We ran r2SCAN on the 21 non-hydroxyl O atoms (those within 4 Å of the defect) at an O vacancy holding two H (charge +2; as one H on metal and a hydroxyl; the missing O was bonded to 2 In, 1 Ga and 1 Zn; nearest metals In at 2.0 Å, Zn at 2.1 Å, Ga at 2.3 Å, In at 2.8 Å and Zn at 3.2 Å) in InGaZnO4 in the amorphous phase (remark: not checked against measurements; a learned potential made the glass; without the cell's charged background, about 0.2 eV higher per unit of positive charge) and found that its average initial-state O 1s BE shift vs. the same atoms in the defect-free cell is 0.22 eV.